DFT results

When Sr3ScRhO6 (space group R-3c) is calculated with r²SCAN, the energy above hull is 0.0 meV/atom, the cohesive energy is 5.75 eV/atom and the density is 5.64 g/cm³.